AgAuS (P21/m); SevenNet-l3i5+D3(BJ) (machine-learned potential) (remark: without LO-TO splitting); highest zone-center phonon frequency: 319 cm⁻¹